Computed values

Formula  Symmetry  System  Theory  Result  lab value
B1 ZnO  -  (110) biaxial strain, ε = -1%  DFT (PBE)  crystal density 6.692 g/cm3; mean nearest-neighbour (NN) spacing 2.147 Å; minimum first-shell distance around Zn 2.147 Å; longest Zn–neighbour distance in the first coordination sphere 2.169 Å; perpendicular strain ε⊥ along the (110) normal 0.939 %  unstrained ZnO (rock salt, Fm-3m): density = 6.91 g/cm³
Ca₃ZnCu₂O₆ (calcium zinc copper oxide)  P2/m, monoclinic  -  DFT (PBE)  crystal density 4.626 g/cm3; mean nearest-neighbour (NN) spacing 2.077 Å; a-axis lattice constant 5.039 Å; lattice parameter b 3.925 Å; lattice constant c 7.489 Å; lattice parameter β (conventional cell) 97.97 °  -
Cu₂ZnSiO₄  P3̄m1, trigonal  -  DFT (PBEsol)  crystal density 5.545 g/cm3; mean nearest-neighbour (NN) spacing 1.851 Å; a-axis lattice constant 2.909 Å; lattice constant c 11.63 Å; average Si-site bond length (6 nearest neighbors) 1.898 Å  -
NbSi₅C₆  P3m1, trigonal  -  DFT (PBE)  crystal density 3.796 g/cm3; mean nearest-neighbour (NN) spacing 1.917 Å; a-axis lattice constant 3.131 Å; lattice constant c 15.74 Å; average Nb-site bond length (4 nearest neighbors) 2.080 Å  -